Formula & System & Method & Remark & O 1s ΔBE due to the defect (initial state, single atom, r = 3.3 Å from the defect centre) [eV] & Si 2p ΔBE due to the defect (initial state, single atom, r = 3.3 Å from the defect centre) [eV] & O 1s ΔBE due to the defect (initial state, single atom, r = 3.4 Å from the defect centre) [eV] & O 1s ΔBE due to the defect (initial state, single atom, r = 3.5 Å from the defect centre) [eV] \\
\hline
SiO2/Si(110) & interstitial H (charge +1; 3.0 Å into the amorphous SiO2 from the interface; nearest its centre are H at 0.0 Å, O at 1.0 Å and O at 1.8 Å) in a stack & PBEsol on HSE06 geometries & atoms' shifts narrowly missed their lab check; one small model of the interface & 0.91 & 0.58 & 1.08 & 0.97 \\